First-principles data

RPBE//rev-vdW-DF2 gives MoO₂I₂* → MoO₂I* + I* on Mo(110) precovered with 8.9 C/nm² (1.12 nm² cell) (remark: the layer has a lower arrangement that the search missed; the surface itself rearranges; the layer rearranges into a higher form than its reference, and a lower one may exist; may include a further rebuilding of the surface) an ETS − E(gas-phase reactant) of -4.42 eV.

optB88-vdW//rev-vdW-DF2 gives the reaction Ru(acac)3* → Ru(CH3C(O)CHC(CH2)O)(acac)2* + H* on Ru(0001) precovered with 0.6 acac per nm² (1.59 nm² cell, acac: acetylacetonate) (remark: the same calculation in rev-vdW-DF2 missed its lab check on clean surfaces' barriers; any barrier to entering the layer is left out) an ETS − E(gas-phase reactant) of -2.97 eV.

optB88-vdW//rev-vdW-DF2 predicts that the reaction Rh(acac)(cod)* → Rh(cod)* + acac* on Rh(111) precovered with 10.2 H per nm² (1.57 nm² cell, acac: acetylacetonate, cod: 1,5-cyclooctadiene) (remark: the same calculation in rev-vdW-DF2 missed its lab check on clean surfaces' barriers; any barrier to entering the layer is left out; DFT didn't follow the whole path) has an ETS − E(gas-phase reactant) of -2.03 eV.